Calculated properties

| formula | symmetry | case | theory | result |
|---|---|---|---|---|
| Cu2MgSiSeS3 | Cm | - | r2SCAN meta-GGA | crystal density 3.81 g/cm³; energy above the convex hull of competing phases 14 meV per atom; cohesion energy 3.98 eV atom⁻¹ |
| ZrGeO4 | I41/a | (114) surface | r2SCAN meta-GGA | E_surf 1.32 J/m² |
| Al2Si2O7 | C2/c | - | r2SCAN meta-GGA | electronic contribution to the dielectric constant from r2SCAN 2.71 |
| YCu3Ti4O12 | Im-3 | - | r2SCAN meta-GGA | shear modulus G 114 GPa; modulus of elasticity in tension 293 GPa |
| Nb3Al2 | I4/mmm | - | r2SCAN meta-GGA | cell volume per atom 17.1 Å3/atom |
| Zn2SiSe4 | I-4 | - | r2SCAN meta-GGA | shear modulus G 28 GPa; modulus of elasticity in tension 70 GPa |
| Gd3YO6 | R-3 | - | HSE06 hybrid DFT | max. atomic moment 6.86 Bohr magnetons; net magnetization 0.00 T; energy change from FM to the most stable non-FM ordering -2 meV per magnetic atom |
| AlSiCN | P3m1 | - | AFQMC on the volume (with the RPA's size correction and r2SCAN's curve) | B0 (AFQMC) 212.1 GPa; equilibrium volume V0 from auxiliary-field QMC 10.46 Å3/atom |